DFT results

PET-OMat-S (machine-learned potential) gives orthorhombic ordered Ba0.25Ca0.75S (Cmmm, #65) (P-1 ordered phase) an E − E(Cmmm ordering) of 0.031 meV/atom. r²SCAN0 predicts that MgCd3O4 (Cmmm) (Immm order) (remark: doubtful: it includes the strain energy of another functional's geometry) has an E − E(Cmmm ordering) of 0.012 meV/atom.